PBE gives the zirconium tantalum carbide ZrTaC$_2$ in #123 (remark: doubtful: it includes the strain energy of another functional's geometry) an energy relative to the composition-weighted average of ZrC and TaC in their Fm$\bar{3}$m forms of -4.543 meV/atom.